According to r²SCAN, monoclinic GaScBi2O6 [P21/c] has a hole effective mass mh* at 3° from the (001) normal of 0.92 m_0, an effective hole mass parallel to b of 2.0 m_0 and an effective mass of holes at 3° to the a-axis of 3.9 m_0. At the r2SCAN+rVV10 level, monoclinic C4H6N8O8 [P21] shows an effective hole mass parallel to b of 3.4 m_0, a hole mass 9° off [101] of 11 m_0 and a hole mass 9° off [10−1] of 30 m_0.